First-principles data

Q: What does HSE06 + SOC give for hole carriers in ordered AlSb₀.₇₅As₀.₂₅ (P-43m)?
A: The Seebeck coefficient at 600 K (doping 1e+18 per cm³) is 541 μV/K, the Seebeck coefficient at 600 K (doping 1e+19 per cm³) is 345 μV/K, the Seebeck coefficient at 600 K (doping 1e+20 per cm³) is 168 μV/K and the Seebeck coefficient at 600 K (doping 1e+21 per cm³) is 63 μV/K.